{"compound": "gaseous Mo(CO)5(OH2)⁺", "system": "doublet, cation of: aquapentacarbonylmolybdenum", "method": "ωB97X-D3(BJ)", "highest Hirshfeld spin population among the CO ligands": 0.12, "Hirshfeld spin population on the aqua ligand": 0.04}
{"compound": "initially pristine α-Al2O3(0001) with HCl adsorbed at 0.7 nm⁻²", "system": "reaction HCl(g) → HCl(surface, split or whole), simulation cell with a 1.37 nm² cross-section parallel to the surface", "method": "RPBE//r2SCAN+rVV10", "remark": "not checked against measurements", "average ΔE of reaction over the coverage range from zero to the present coverage [eV]": -1.81}
{"compound": "CoSi2", "system": "A step (close-packed, with a square microfacet) on the (111) surface, fluorite structure, unreconstructed, terrace ending in a whole Si-Co-Si layer, one layer high, from the vicinal (335) surface with terraces 11.9 Å wide, lowest-energy edge termination in PBEsol at midway chemical potentials, whose least coordinated atom is Si with 5 neighbours, with 1 more Si atom per period than the crystal and its terraces would have", "method": "LDA on rescaled PBEsol geometries", "remark": "such dipoles came out smaller than the few measured ones", "electric dipole moment of one repeat length of step (positive for work function change ΔΦ < 0) [D]": 0.271}
{"compound": "the gas-phase dissociation Ta(tBu)Cl4 → Ta(tBu)Cl3 + Cl", "method": "B2GP-PLYP-D3(BJ)//ωB97X-D3(BJ)", "remark": "not checked against measurements", "BDE(0 K) [eV]": 3.82}
{"compound": "surface-bound Al(N(CH3)2)(C2H5) on Al3Ti (110), Al-terminated", "method": "rev-vdW-DF2", "adsorbate C–N bond length [angstrom]": 1.48}
{"compound": "cyclo[CCCHCH(O)CHCH](ads) + O(ads) → cyclo[CCCCHCH(O)CH](ads) + OH(ads) on Mo(110)", "method": "harmonic transition-state theory on optB88-vdW//rev-vdW-DF2", "remark": "the same calculation in rev-vdW-DF2 missed its lab check on barriers", "log10 k_fwd (s⁻¹ per site, unit coverages) at 200 °C": -9.0, "log10 k_fwd (s⁻¹ per site, unit coverages) at 300 °C": -5.1, "log10 k_fwd (s⁻¹ per site, unit coverages) at 400 °C": -2.4, "log10 of the site-normalized backward rate constant in s⁻¹ at unit coverages, 300 °C": 7.2}
{"compound": "interstitial H in a stack of monoclinic HfO2(010) between TiN(001) electrodes with 7.5 more O per nm²", "system": "8.4 Å from the electrode's outer plane at interface 1, in the monoclinic HfO2, 9.4×10¹³ per cm²", "method": "r²SCAN", "remark": "one site in one model", "q at EF of the electrode [e]": 1, "Bader electron transfer from the defect to the electrode": 0.36, "net atomic charge of H from Bader analysis [e]": 0.59, "length of the shortest bond formed by the H atom, with O [angstrom]": 0.980}
{"compound": "gas-phase protolysis MoOCl4 + HN(CH3)2 → MoO(N(CH3)2)Cl3 + HCl", "method": "transition-state theory with Eckart tunneling on r2SCAN-D4//ωB97X-D3(BJ)", "remark": "the same calculation in ωB97M-V missed its lab check on rates", "log₁₀[k∞(100 °C)/(cm³ molec⁻¹ s⁻¹)]": -16.8, "log₁₀[k∞(200 °C)/(cm³ molec⁻¹ s⁻¹)]": -16.4, "log₁₀[k∞(300 °C)/(cm³ molec⁻¹ s⁻¹)]": -16.0, "log₁₀[k∞(400 °C)/(cm³ molec⁻¹ s⁻¹)]": -15.8}
{"compound": "Al-Re compound Al6Re", "space_group": "Cmcm", "method": "RPBE + defect scattering theory", "remark": "not checked against measurements; this defect holds the excess only below a site fraction of about 9e-05 at 400 °C; only the initial slope, as a whole at.% may add far less", "dilute-limit residual resistivity increase per at.% of excess Al, off-stoichiometry accommodated by vacancies on the Re sublattice [uOhm cm]": 111}
{"compound": "a-InGaZnO4 at a low density of 4.75 g/cm³", "system": "O atom (bonded to 3 In and 1 Zn; 2.69 Å from the defect) at an O vacancy holding one H (charge -1; as H on metal; the missing O was bonded to 3 In; nearest metals In at 2.0 Å, In at 2.2 Å, In at 2.3 Å, Ga at 3.2 Å and Zn at 3.6 Å)", "method": "r²SCAN", "remark": "not checked against measurements; a learned potential made the glass; it may ionize in a larger cell; metals trap two of the electrons, and in HSE06 such forms are almost never as stable as charge +1; without the cell's charged background, about 0.2 eV higher per unit of positive charge; with the core hole its sign may differ", "initial-state O 1s core-level shift (CLS) from the mean O binding energy in the defect-free film [eV]": 0.53, "O 1s binding energy shift in the initial-state approximation, relative to the same atom without the defect [eV]": -0.04}
{"compound": "hydroxylated HfO2 (monoclinic) (-111), 2.3 terminal + 2.3 bridging OH/nm^2", "system": "reaction O-H* + HfCp2Me2 → O-Hf(C5H5)2Me* + CH4 (first ligand exchange), cell cross-section 1.31 nm² parallel to the surface", "method": "transition-state theory on r2SCAN+rVV10", "remark": "this method missed its lab check on barriers", "log₁₀ of the first-order rate constant for reaction from the adsorbed state, in s⁻¹, at 100 °C": 8.5, "log₁₀ of the first-order rate constant for reaction from the adsorbed state, in s⁻¹, at 200 °C": 9.4, "log₁₀ of the first-order rate constant for reaction from the adsorbed state, in s⁻¹, at 300 °C": 10.0, "log₁₀ of the first-order rate constant for reaction from the adsorbed state, in s⁻¹, at 400 °C": 10.4}
{"compound": "alpha-quartz SiO2", "space_group": "P3221", "system": "interstitial F, charge 0, spin 1/2, about C1 symmetry, nucleus: O with 2 Si at 1.61 to 1.62 Å, 2.21 Å from the atom with the most spin", "method": "HSE", "atomic p spin population ρp (PAW sphere) [electrons]": 0.118}
{"compound": "pristine (100)-oriented Si0.5Ge0.5 surface with p(2×2)-ordered asymmetric dimers", "system": "recoil ejection of Si from the surface, single trajectory, Si bonded to 3 Ge atoms of the slab and 0.88 Å lower than the highest atom, given 6.391 eV of kinetic energy along the outward normal, 1.22 nm² supercell, T = 0 K", "method": "r2SCAN molecular dynamics", "displacement of Si along the outward surface normal after 8.21 fs [angstrom]": 0.53, "displacement of Si along the outward surface normal after 17.22 fs [angstrom]": 1.07, "displacement of Si along the outward surface normal after 25.4 fs [angstrom]": 1.51, "displacement of Si along the outward surface normal after 36.09 fs [angstrom]": 2.04, "displacement of Si along the outward surface normal after 49.08 fs [angstrom]": 2.56, "displacement of Si along the outward surface normal after 66.27 fs [angstrom]": 3.08}
{"compound": "ruthenium oxide (RuO2)", "space_group": "P42/mnm", "system": "H diffusing interstitially, tunneling neglected, along the fastest direction [001], p(H2) = 1 bar, assuming a dilute solution and no compound formation", "method": "r2SCAN+rVV10 + harmonic transition-state theory on rescaled r2SCAN geometries and vibrations", "remark": "not checked against measurements; run without spin, though r2SCAN would give the crystal moments", "base-10 logarithm of the permeability in atoms per meter per second at 400 °C": 14.8, "base-10 logarithm of the permeability in atoms per meter per second at 800 °C": 16.6}
{"compound": "cubic Y2O3", "space_group": "Ia-3", "system": "Y-site vacancy (V_Y), charge +2, spin 3/2, on the Y site with 6 O at a mean 2.28 Å, about C2 symmetry, nucleus: O with 4 Y at 2.28 to 2.31 Å, 6.05 Å from the atom with the most spin, mean of 2 alike", "method": "HSE", "remark": "the state is in doubt; the ground state is unsure", "isotropic hyperfine interaction with the oxygen-17 nucleus [MHz]": -1.00, "anisotropic ¹⁷O hyperfine coupling constant b (A∥ = a + 2b) [MHz]": -1.02, "¹⁷O quadrupole coupling constant [MHz]": 0.94, "η": 0.75, "Voronoi atomic spin population ρ [electrons]": 0.016, "atomic p spin population ρp (PAW sphere) [electrons]": 0.014}
{"compound": "gaseous NiF(dmap)", "system": "name: (1-dimethylamino-2-propoxo)fluoronickel", "method": "r2SCAN-D4//ωB97X-D3(BJ)", "remark": "the singlet is spin-contaminated, so the true gap may differ much", "singlet–triplet electronic energy gap (ES − ET) [eV]": 0.40}
{"compound": "silylation channel of the gas-phase WOCl4 + SiH4 reaction leading to WO(SiH3)Cl3 + HCl", "method": "transition-state theory with Eckart tunneling on r2SCAN-D4//ωB97X-D3(BJ) (ωB97X-V for some structures)", "remark": "not checked against measurements", "log₁₀[k∞(100 °C)/(cm³ molec⁻¹ s⁻¹)]": -30.1, "log₁₀[k∞(200 °C)/(cm³ molec⁻¹ s⁻¹)]": -26.4, "log₁₀[k∞(300 °C)/(cm³ molec⁻¹ s⁻¹)]": -24.0, "log₁₀[k∞(400 °C)/(cm³ molec⁻¹ s⁻¹)]": -22.2}
{"compound": "tetragonal (P42/nmc) ZrO2 with Mg on 3.12% of the cation sites and compensating vacancies on 1.56% of the O sites", "system": "clamped to the polar phase's (111) plane at +3% biaxial strain, in its own lowest orientation, one quasi-random Zr31MgO63 cell", "method": "HSE06 on r2SCAN+rVV10 geometries", "remark": "the same calculation in r2SCAN+rVV10 missed its lab check; the polar phase is strongly distorted; the tetragonal cell is distorted, and is tetragonal only on average", "relative energy with respect to the ferroelectric Pca2_1 film [meV per formula unit]": -13.7}
{"compound": "Pca2₁ HfO2 with 6.25% Si on the cation sites", "system": "(111) thin film, +2% epitaxial strain, one Hf30Si2O64 SQS supercell, lowest unconstrained path found for ferroelectric switching of 32 f.u.", "method": "HSE06 on r2SCAN+rVV10 geometries", "remark": "not checked against measurements; the polar phase is strongly distorted; the path passes a structure below both polar states", "activation barrier for ferroelectric switching [meV per formula unit]": 4.1}
{"compound": "a free-standing (100) film of 6 cation layers cut from rutile (P42/mnm) TiO2", "system": "2×2 cell, with 1 H2O taken up on each face per 54 Å² cell", "method": "one-shot HSE06 on r2SCAN+rVV10 orbitals and geometries", "remark": "this method missed its lab check; sensitive to the arrangement of H; the k-mesh can miss a band edge", "IP (bulk VBM, average of both sides) [eV]": 8.08}
{"compound": "transition state of the gas-phase reaction Hf(CH3O)(MeCp)2(CH3) + Si(OH)(NH2)3 → Hf(OSi(NH2)3)(CH3O)(MeCp)(CH3) + MeCpH", "system": "singlet path; second reactant: a molecular model of a silanol on nitride; surface modeled: silicon nitride; MeCpH: 1-methylcyclopentadiene", "method": "ωB97X-D3(BJ)", "imaginary frequency magnitude [cm⁻¹]": 1189, "sum of Hirshfeld charges on the atoms of the first reactant [e]": 0.03}
{"compound": "subsurface H migration toward the (110) surface of W", "system": "1.8 H/nm², subsurface (≤ 2.15 Å deep) → surface, most stable site of each", "method": "r2SCAN+rVV10 on rescaled rev-vdW-DF2 geometries", "energy barrier for the entire pathway, neglecting zero-point vibrational energy [eV]": 0.05}
{"compound": "two-atom system of uncharged He and Cl in free space", "system": "stationary He atom bombarded by Cl at the stated lab energy, classical treatment, repulsive wall only, lowest state found", "method": "scalar-relativistic r2SCAN", "remark": "not checked against measurements", "nuclear stopping cross section at 986 eV [eV Å²]": 202, "nuclear stopping cross section at 2957 eV [eV Å²]": 289, "nuclear stopping cross section at 9857 eV [eV Å²]": 319, "nuclear stopping cross section at 29570 eV [eV Å²]": 277}
{"compound": "reaction AlCl2(OH2)(g) → AlCl(OH2)(g) + Cl(g)", "method": "CCSD(T)//ωB97X-D3(BJ)", "remark": "not checked against measurements", "BDE(0 K) [eV]": 3.50}
{"compound": "α-AlF3(01-12) at the pentacoordinated surface site", "system": "top Al atom (originally bonded to 5 F) carrying 2 NH3, simulation cell with a 1.92 nm² cross-section parallel to the surface", "method": "r2SCAN+rVV10", "remark": "a state may be metastable", "atomic charge of Al from Bader analysis [e]": 2.62, "total ligand charge by Bader partitioning [e]": 0.07, "Δz(Al), outward positive [angstrom]": 0.21, "d_min(Al–surface) [angstrom]": 1.77, "number of surface bonds retained by the Al atom": 4}
{"compound": "H–Si(111) (one Si–H bond per top-layer atom)", "system": "C atom (in C9H24HfN3; bonded to 2 H, N and C; one of 3 alike) of the adsorbed product of the step Si-H* + Hf(NEtMe)4 → Si-Hf(NEtMe)3* + HNEtMe, adsorption density 0.87 nm⁻²", "method": "r2SCAN ΔSCF on r2SCAN+rVV10 geometries", "remark": "its lab check passed, but had no case like this; the product may have lower forms", "C 1s core ionization energy (relative to the vacuum level of the surface with no adsorbate, calibrated using one experimental peak) [eV]": 290.88}
{"compound": "reaction WHF4(g) + e⁻ → WHF3(g) + F⁻(g)", "method": "B2GP-PLYP-D3(BJ)//ωB97X-D3(BJ)", "remark": "not checked against measurements", "thermodynamic energy threshold E_thr at 0 K [eV]": 1.57}
{"compound": "Co", "space_group": "Fm-3m", "system": "free-standing 0.8 nm thick (111) film, 4 atomic layers", "method": "RPBE on rescaled PBEsol geometries", "remark": "a lower magnetic state may have been missed", "density of states at the Fermi level [states/(eV atom)]": 0.593}
{"compound": "surface reaction Ti(NH2)I_ads → TiI_ads + NH2_ads at the N/Ti-terminated (100) surface of TiN", "method": "rev-vdW-DF2", "remark": "this method missed its lab check", "activation barrier relative to the adsorbed reactant [eV]": 1.98}
{"compound": "BCl* + H* -> HCl* + B* step on the Rh(111) slab", "method": "harmonic transition-state theory on RPBE//rev-vdW-DF2", "log10 k_fwd (s⁻¹ per site, unit coverages) at 200 °C": -8.7, "log10 k_fwd (s⁻¹ per site, unit coverages) at 300 °C": -4.9, "log10 k_fwd (s⁻¹ per site, unit coverages) at 400 °C": -2.1, "log10 of the site-normalized backward rate constant in s⁻¹ at unit coverages, 300 °C": 10.5}
{"compound": "t-phase Hf0.5Zr0.5O2 (P42/nmc) with 6.25% Pb (cation-site basis) and 3.12% compensating O vacancies (O-site basis)", "system": "zero pressure, one Hf15Zr15Pb2O62 SQS", "method": "r2SCAN+rVV10", "remark": "the tetragonal cell is distorted, and is tetragonal only on average", "volume per cation site [Å³]": 33.94}
{"compound": "Hf-Al compound Hf2Al", "space_group": "I4/mcm", "method": "rev-vdW-DF2", "remark": "not checked against measurements", "Gf at 200 °C (harmonic phonon calculation) [eV atom⁻¹]": -0.243, "Gf at 300 °C (harmonic phonon calculation) [eV atom⁻¹]": -0.240, "Gf at 400 °C (harmonic phonon calculation) [eV atom⁻¹]": -0.237}